LAK gives Al$_3$RuZr$_2$ in R$\bar{3}$m an E$_f$ of -0.70 eV atom⁻¹. DFT-PBEsol gives Ba$_2$BiK$_2$Sb in P$\bar{4}$m2 (remark: without LO-TO splitting) a highest optical phonon frequency at Γ of 127 cm⁻¹. PET-OMat-S (machine-learned potential) gives As$_2$Ca$_2$Sr in P$\bar{3}$m1 (-1.2% biaxial strain in the (0001) plane) a strain-induced change in total energy of 1.799 meV atom⁻¹ and an average in-plane normal stress (+ tensile, − compressive) of -0.788 GPa. rMS-RPBEl predicts that Cu$_2$I$_4$Zn in I$\bar{4}$2m has a hole conductivity effective mass (directional harmonic mean) of 0.678 m0.